DFT results

When Y3PtAl3Ge2 [P-62m] is calculated with r2SCAN+SOC, the DOS within ~0.4 eV of EF is 0.378 states/eV per atom.
When a neutral C-on-B antisite in LaB2C [R-3m] (48-atom cell) is calculated with DFT-r2SCAN, the DOS within ~0.4 eV of EF is 0.268 states/eV per atom.
We ran r2SCAN+SOC on the Ru_{Ir} defect in CaZrIr4Si4 [P4/mmm] (1/12 substitution) and found that its DOS within ~0.4 eV of EF is 0.310 states/eV per atom.
We ran DFT-HSE06 on RhRu3Ni2 [Pm] (remark: doubtful: a missing or small moment may come from starting with too little spin, or none) and found that its DOS within ~0.4 eV of EF is 0.821 states/eV per atom.
When Au substituting for Ti in δ′-Ti2N [I41/amd] (1 in 20) is calculated with HSE12s, the DOS within ~0.4 eV of EF is 0.369 states/eV per atom.
When Sc3ZrGa12 [P4/mmm] is calculated with DFT-HSE06, the DOS within ~0.4 eV of EF is 0.306 states/eV per atom.
When MgRhZn [Pm] is calculated with DFT-r2SCAN, the DOS within ~0.4 eV of EF is 0.254 states/eV per atom.
When V4Ni5 [I4/mmm] is calculated with WC, the DOS within ~0.4 eV of EF is 1.189 states/eV per atom.
We ran optB86b-vdW on the neutral Ta_{W} defect in TaWMo3N5 [P3m1] (40-atom supercell) and found that its DOS within ~0.4 eV of EF is 0.459 states/eV per atom.
We ran DFT-r2SCAN on the neutral Vac_{V} defect in Ti2VMo5 [I4/mmm] (32-atom supercell) and found that its DOS within ~0.4 eV of EF is 0.959 states/eV per atom.
We ran DFT-r2SCAN on HfRhGe [P31m] and found that its DOS within ~0.4 eV of EF is 0.533 states/eV per atom.
When the neutral H_{i} defect in Pd3S8 [R-3] (33-atom supercell) is calculated with BEEF-vdW, the DOS within ~0.4 eV of EF is 0.482 states/eV per atom.
When Mg8LaSb6 [R-3] is calculated with DFT-HSE06, the DOS within ~0.4 eV of EF is 0.180 states/eV per atom.
We ran DFT-HSE06 on V11Fe [Immm] and found that its DOS within ~0.4 eV of EF is 1.049 states/eV per atom.
When the neutral Si_{Ir} defect in IrNiGe2Si2 [R-3m] (24-atom supercell) is calculated with DFT-PBEsol, the DOS within ~0.4 eV of EF is 0.337 states/eV per atom.
We ran DFT-r2SCAN on the neutral Mg_{Sn} defect (5-fold site) in Sr2Mg4Sn3Bi [P-4m2] (30-atom supercell) and found that its DOS within ~0.4 eV of EF is 0.268 states/eV per atom.
When Ti4Cu3 [P6/mmm] is calculated with DFT-PBEsol, the DOS within ~0.4 eV of EF is 1.250 states/eV per atom, the Hill shear modulus is 54.93 GPa, the polycrystalline Young's modulus (Hill) is 145.8 GPa, the single-crystal elastic constant C11 is 217.8 GPa, the single-crystal elastic constant C12 is 118.0 GPa and the single-crystal elastic constant C13 is 94.24 GPa.
We ran DFT-HSE06 on Sc2ZnAl3 [Pmm2] and found that its DOS within ~0.4 eV of EF is 0.368 states/eV per atom, its Hill shear modulus is 73.51 GPa, its polycrystalline Young's modulus (Hill) is 172.1 GPa and its ν (Hill average) is 0.171.
When a neutral Pt-on-Nb antisite in Nb2PtNi [P4/mmm] (32-atom cell) is calculated with r2SCAN+rVV10, the DOS within ~0.4 eV of EF is 0.701 states/eV per atom.
We ran DFT-PBEsol on a neutral Ti vacancy (4-fold site) in BaTi4O6 [P4/mmm] (33-atom cell) and found that its DOS within ~0.4 eV of EF is 0.381 states/eV per atom.
When Ba substituting for Sr in SrCaZn2Sn2 [P3m1] (1 in 4) is calculated with DFT-HSE06 (remark: doubtful: it relaxed to a cell whose proportions differ from the given one's by over 8%), the DOS within ~0.4 eV of EF is 0.138 states/eV per atom.
When SrMg2SnSi [I4mm] is calculated with M06-SX, the DOS within ~0.4 eV of EF is 0.238 states/eV per atom.
When a neutral Pd vacancy (site 4 of 5) in ScNbPd14 [P4/mmm] (32-atom cell) is calculated with DFT-r2SCAN, the DOS within ~0.4 eV of EF is 0.886 states/eV per atom.
When PbSnS2 [P3m1] is calculated with DFT-HSE06, the DOS within ~0.4 eV of EF is 0.012 states/eV per atom.